Simulation summary

[optB86b-vdW] MgCd3Te4 [Pmm2]: theoretical E_g = 0.97 eV
[GGA-PBEsol] cubic Rb3PSe4 [No. 217]: mean atomic volume = 33.7 Å^3/atom
[optPBE-vdW] trigonal ZrTiSn2C4 [No. 156]: E_f = 0.26 eV/atom
[r²SCAN] hexagonal Hf2PbC [No. 194], -0.75% biaxial strain in the (0001) plane (remark: without LO-TO splitting): ω_max(Γ) = 594 cm-1
[GGA-PBEsol] hexagonal Sc3IrGa5 [No. 189]: incompressibility = 111 GPa
[DFT-LDA] orthorhombic Ta6Cd3Ag [No. 38]: density of states N(E) averaged over approximately E_F ± 0.2 eV = 0.513 states/eV per atom
[r²SCAN+SOC] orthorhombic Hf3ZrCN3 [No. 71]: density of states N(E) averaged over approximately E_F ± 0.2 eV = 0.247 states/eV per atom
[r²SCAN] orthorhombic MoS3 [No. 74], +2% biaxial strain in the (001) plane, other dimensions held: mean NN distance = 2.260 Å, minimum first-shell distance around Mo = 2.333 Å, distance from molybdenum to the furthest atom in its first coordination sphere = 2.434 Å